Calculated properties

polar Pca2₁ HfO2 containing Sc on 6.25% of cation sites together with compensating O-site vacancies on 1.56% of O sites, (001) film with εxx = εyy = -2% in the film plane, one quasirandom Hf30Sc2O63 supercell, monodomain, index 1 for the long axis, index 3 for the polarization direction relative to fluorite by DFT-r2SCAN (remark: not checked against measurements) → piezoelectric charge constant d33,f of a clamped film, perpendicular to the film plane -1.20 pm/V
reaction Co(Me-amd)2(g) + 4/3 AlH(CH3)2(g) → CoAl(s) + 1/3 AlH2(Me-amd)(g) + 5/3 CH3CN(g) + 13/6 C2H4(g) + 5/3 HCN(g) + 25/6 H2(g), Me-amd: N,N'-dimethylacetamidinate by RPBE//rev-vdW-DF2 (remark: this method missed its lab check, putting depositions too far uphill) → electronic energy of reaction 2.28 eV, Gibbs reaction energy at 200 °C, all gases at 1 bar each -3.28 eV, Gibbs reaction energy at 300 °C, all gases at 1 bar each -4.23 eV, Gibbs reaction energy at 400 °C, all gases at 1 bar each -5.18 eV
hydroxylated wz-ZnO(0001) (5.6 μ-OH nm⁻²), surface Zn atom (bonded to 3 O, and to S of the adsorbate; 1.1 Å below the adsorbate-free surface's top heavy atom) beside reacted EtSH (split into C2H5S (on Zn) and H (on O)), surface coverage 0.92 nm⁻² by r2SCAN ΔSCF on r2SCAN+rVV10 geometries (remark: its lab check passed, but had no case like this; the slab has an unscreened polarization field; other products may be lower) → final-state component of the Zn 2p3/2 CLS (referenced to the substrate line) -0.12 eV
Si3Ge (P-4m2) with Ga on 1.04% of the Si sites (3.8×10²⁰ cm⁻³), ordered alloy, periodic array of neutral dopants, site beside 2 Si and 2 Ge, at the undoped r2SCAN lattice, site symmetry mm2, no spin-orbit coupling by TASK on r2SCAN geometries (remark: not checked against measurements; another form is close in energy, and other methods may prefer it) → valence band maximum relative to the Fermi level 0.202 eV, energy difference between the conduction band edge and the Fermi level (Ec − EF) 0.908 eV
oxygen interstitial close to the amorphous Al2O3/amorphous InGaZnO4 interface, z = 2.3 Å into a-InGaZnO4 (z = 0 at interface 1), nearest bonded atoms 2 O at q = +2, 2 Ga and 1 Zn at q = -2 by DFT-HSE06 (remark: one site in one model; a metastable level; the glass itself may hold the carrier; the defect moves or rebonds away from this site; this method missed its lab check) → thermodynamic charge-state transition energy (+1/0) measured from the valence band top of amorphous InGaZnO4 0.77 eV, thermodynamic transition level (+1/0), energy below the conduction band minimum of amorphous InGaZnO4 1.85 eV, thermodynamic charge-state transition energy (+1/0) measured from the valence band top of amorphous Al2O3 0.36 eV, thermodynamic transition level (+1/0), energy below the conduction band minimum of amorphous Al2O3 5.08 eV
MoF6 adsorbed on Mo(110), with half a layer of O in threefold hollows (2×1), coverage 0.89 per nm², intact by r2SCAN+rVV10 (remark: partly dissociated, with a bond stretched by over 18%; at best metastable, as a reacted form is lower in r2SCAN+rVV10; a bond of the surface opens) → shortest bond from adsorbate F to surface Mo 2.18 Å, largest change in Mo-F bond length on adsorption 0.352 Å
hydrogen-passivated Si0.5Ge0.5(100)-2×1 surface (one H on each dimer atom), C atom (in C3H7O2; bonded to 3 H and C) of reacted EtCOOH (turned into C3H7O2 (with H from the slab, on Si)), surface coverage 0.82 nm⁻² by r2SCAN ΔSCF on r2SCAN+rVV10 geometries (remark: not checked against measurements; one random arrangement of the alloy; other products may be lower) → core-level C 1s binding-energy shift (relative to C bonded to 3 H and C in gaseous EtCOOH) -1.14 eV, initial-state part of the C 1s shift (relative to C bonded to 3 H and C in gaseous EtCOOH) 0.18 eV, final-state (screening) part of the C 1s shift (relative to C bonded to 3 H and C in gaseous EtCOOH) -1.32 eV
Si-I, defect pair of a chlorine interstitial defect and sulfur on a lattice site, charge 0, spin 1/2, about Cs symmetry, nucleus: Si with 3 Si at 2.30 to 2.31 Å, with the most spin by DD-PBE0 on HSE06 geometries (remark: the isotropic part lacks core polarization) → isotropic part of the ²⁹Si hyperfine tensor -67.1 MHz, ²⁹Si dipolar hyperfine coupling T (A∥ = a_iso + 2T) -45.8 MHz
m-ZrO2, V_O-mediated N_O diffusion, path: the lowest for long-range travel within one plane, charge +1 by DFT-PBEsol (remark: not checked against measurements) → diffusion energy barrier 2.04 eV
layered hexagonal GaN alloyed with Zn and Ti (4.17% and 4.17% of the cation sublattice, respectively), flat layers imposed, unstressed, disorder represented by a single Ga44Zn2Ti2N48 quasirandom cell by HSE06 on r2SCAN+rVV10 geometries (remark: not checked against measurements) → ΔEv relative to wurtzite (anion alignment) 0.42 eV, conduction band edge position relative to the wurtzite conduction band edge, aligned at the anions -0.01 eV
amorphous In-Ga-Zn oxide (In:Ga:Zn = 1:3:2), H atom (of a hydroxyl; nearest O at 0.998 and 1.61 Å; its O has Zn at 1.94 Å (which has 4 O), Zn at 1.98 Å (4 O), Zn at 2.16 Å (4 O)) at interstitial H (charge +1; as a hydroxyl; nearest metals Zn at 2.2 Å, Zn at 2.4 Å, Ga at 2.4 Å, Zn at 2.5 Å and Zn at 2.5 Å) by LAK on r2SCAN geometries (remark: such values missed their lab check, which had only other elements; a learned potential made the glass) → ²H quadrupole coupling constant C_Q 0.191 MHz, EFG asymmetry parameter η 0.03
bare Ge(100), with buckled dimers (p(2×2)), etch step (*Ge)2(*GeBr)GeBr → (*Ge)2GeBr2 + *Ge (Br moving from its neighbour; once the site has reacted with 1 Br2), 1.28 nm² cell by rev-vdW-DF2//r2SCAN+rVV10 (remark: r2SCAN+rVV10 missed its lab check on barriers; other bonds change too; the saddle covers only part of the step; the saddle may be that of another motion) → Ea 0.67 eV